Simulation summary

HSE gives V_O defect in the interface region of a-Al₂O₃ on a-In₃GaZn₂O₈ (layer: amorphous In₃GaZn₂O₈, distance from interface 2: 1.4 Å, bonded atoms: 1 Ga + 2 In + 1 Zn) (remark: one site in one model; a metastable level; the glass itself may hold the carrier; not converged with the cell's size; this method missed its lab check) a defect level (+1/0) above EV of a-In₃GaZn₂O₈ of 1.82 eV, a CTL (+1/0) depth below the a-In₃GaZn₂O₈ CBM of 0.44 eV, a defect level (+1/0) above EV of a-Al₂O₃ of 2.32 eV and a CTL (+1/0) depth below the a-Al₂O₃ CBM of 3.12 eV.

TASK gives V_O defect in the interface region of a-HfO₂ on a-In₃GaZn₂O₈ (layer: amorphous In₃GaZn₂O₈, distance from interface 1: 6.4 Å, bonded atoms: 1 Ga + 2 In + 1 Zn) (remark: one site in one model; a metastable level in HSE06; not converged with the cell's size; the same calculation in HSE06 missed its lab check) a defect level (+1/0) above EV of a-In₃GaZn₂O₈ of 1.00 eV.